First-principles data

Formula, Space group, Case, Method, Formation energy [eV]
TiP-type ZrAs, P63/mmc, "neutral arsenic vacancy (site 2 of 2), 32-atom cell, As-rich", DFT (PBEsol), 3.85